According to DFT-PBE, MoRu [Amm2] has a density of electronic states g(E) within roughly 0.2 eV on either side of the Fermi level of 1.096 states/eV per atom.

At the SevenNet-0 (machine-learned potential) level, GaAl5As6 [Pmm2] shows a formation energy from the elements of -0.5 eV per atom.

According to DFT (LDA), Ga₂Al₃P₃As₂ [Cm] (ε_biax = -4.5% in the (100) plane) (remark: doubtful) has a hole conductivity effective mass (directional harmonic mean) of 0.247 m_e.

At the DFT (LDA) level, Al4PAs3 [P3m1] shows an average volume per atom of 22 Å^3/atom.

At the HSE06@PBE level, Mg2AsI [R3m] shows a theoretical bandgap energy of 1.5 eV.

According to PET-MAD-S 1.6 (machine-learned potential), α-quartz silica (ε_biax = -2% in the (0001) plane) has an energy difference ΔE with respect to the unstrained lattice of 2.909 meV/atom and an average in-plane stress (tensile positive) of -1.891 GPa.

According to DFT-PBE, InGaPSb [P3m1] (ε_biax = +0.5% in the (0001) plane) has an average volume per atom of 28 Å^3/atom.

At the r²SCAN+rVV10 level, Pb₂HfSnO₆ [P4/mmm] shows a me* of 0.29 m_e.